Computed values

crystal, case, functional, remark, result
Cu substituting for Al at the Σ5 (210)[001] symmetric tilt grain boundary in CsCl-type RuAl, 2.51 solute atoms per nm², r²SCAN, -, "shortest Cu-Al distance 2.37 Å; shortest Cu-Ru distance 2.57 Å; shortest Cu-Cu distance 2.98 Å; Bader charge of the Cu solute -0.25 e; expansion normal to the boundary, relative to the clean one -0.04 Å"
bare Cu(111) surface, "Cl atom (bonded to Ge, and to Cu of the surface; one of 2 alike) of intact adsorbed GeCl2, areal coverage of 1.14 per square nanometer", r²SCAN+rVV10, "at best metastable, as a reacted form is lower", bond length Cl-Ge 2.38 Å; bond length Cl-Cu (to the surface) 2.37 Å; height above the adsorbate-free surface's top heavy atom 2.4 Å
amorphous SiO2 surface model (OH coverage = 4.1 nm⁻²), "band of the Hf-N stretch of N bonded to two C and Hf (mixed with the rock of CH3 bonded to N; symmetric N-C stretch of CH3 bonded to N; the higher in wavenumber of 2 such; one mode per cell) at the reacting site before the step O-H* + O-Hf(C5H5)(NMe2)2* → (O)2Hf(C5H5)(NMe2)* + HNMe2 (earlier: HfCp(NMe2)3 binds at O-H and loses NMe2 as HNMe2), cell covering 1.5 square nanometres", PBEsol, "not checked against measurements; one small patch, and a learned potential made the glass; rough, from few k-points", "infrared intensity (per cell, summed over both in-plane directions) 21 km/mol"
Ruddlesden-Popper phase Sr5Ti4O13 with 4 Ba substituted for Sr in a cell of 2 formula units, "lowest arrangement found, stress-free, space group Fmm2, the ideal Ruddlesden-Popper cell's axes a ≤ b", LDA, not checked against measurements, lattice constant a 3.895 Å; lattice constant b 3.895 Å; lattice constant c 35.764 Å; volume per formula unit 271.29 Å³; mean bond angle at the anions that join octahedra 178.4 degrees
cubic scandia, "N-for-O substitution, charge +4, C1 symmetry, atom: the defect's N, with 2 O and 4 Sc as neighbours", r²SCAN, -, "on-site force constant (stiffest axis, with all other atoms held) 40.1 eV/Å²; on-site force constant (middle axis, with all other atoms held) 29.0 eV/Å²; on-site force constant (softest axis, with all other atoms held) 2.92 eV/Å²"
MgZnO2 (Pmc21) with Ga on 6.25% of the Mg sites (1.3×10²¹ cm⁻³), "ordered alloy, periodic array of neutral dopants, at the undoped r2SCAN lattice, no spin-orbit coupling", HSE06 on r²SCAN geometries, not checked against measurements, "dopant scattering potential for electrons (rms matrix element times cell volume, between states 0.74 Å⁻¹ apart and 1.26 eV from the band edge) 86 eV Å³"
dissociation of adsorbed HI into adsorbed H and I on Co/Si-terminated CoSi2(110), -, RPBE//rev-vdW-DF2, not checked against measurements, reaction energy (each species adsorbed separately) -1.07 eV
O_i point defect near the interface of a-Al2O3 on a-InGaZnO4, "6.0 Å into amorphous InGaZnO4 from interface 2, bonded to 2 O at charge +2 and to 1 Ga + 3 In + 1 Zn at charge -2", HISS, one site in one model; a metastable level in HSE06; includes a wider rearrangement of the stack; not converged with the cell's size; the same calculation in HSE06 missed its lab check, transition level above valence band of amorphous InGaZnO4 (+2/+1) 1.92 eV; transition level above valence band of amorphous InGaZnO4 (-1/-2) 1.63 eV